ZrHfPt [No. 129] was studied in MS1, where its formation energy equals -0.80 eV/atom.
Within DFT (r2SCAN), Tl2SnMg2Te4 [C2/m] is found to have a formation energy of -0.61 eV/atom.
Within hybrid DFT (HSE06), MgScCu2 [No. 194] (remark: doubtful: it includes the strain energy of another functional's geometry) is found to have a formation energy of -0.18 eV/atom.
Within PET-MAD-S 1.6+D3(BJ) (machine-learned potential), SbScF6 [No. 148] (remark: doubtful: it relaxed to a cell whose proportions differ from the given one's by over 8%) is found to have a formation energy of -3.30 eV/atom.
Within DFT-LDA, CuSiPS [No. 160] is found to have a formation energy of -0.42 eV/atom.
Fe2CoNi5 [P2/m] was studied in PET-OMat-S (machine-learned potential), where its formation energy equals -0.06 eV/atom.
TiIrGe [No. 187] was studied in RPA@r²SCAN, where its formation energy equals -0.72 eV/atom.
Within DFT (PBEsol), Sc3CoAl3Ge2 [No. 189] is found to have a formation energy of -0.79 eV/atom.
Within r²SCAN+rVV10, FeCo2NiN [No. 123] is found to have a formation energy of -0.04 eV/atom.
Within optB88-vdW, Pb2HfZrO6 [No. 146] is found to have a formation energy of -2.78 eV/atom.
MgZn3STeSe2 [Pmm2] was studied in PET-OMAD-S (machine-learned potential), where its formation energy equals -0.73 eV/atom.
Within r²SCAN-L, In4N2PAs [No. 156] is found to have a formation energy of -0.03 eV/atom.
Within hybrid DFT (HSE06), Mg2BeSTe2 [No. 44] is found to have a formation energy of -0.90 eV/atom.
Pb5Si3 [No. 8] was studied in DFT (PBEsol), where its formation energy equals 0.44 eV/atom.
CaMgAgAuZn [C2221] was studied in hybrid DFT (HSE06), where its formation energy equals -0.38 eV/atom.
Ti5Ru4Al [No. 123] was studied in vdW-DF (remark: doubtful: it includes the strain energy of another functional's geometry), where its formation energy equals -0.67 eV/atom.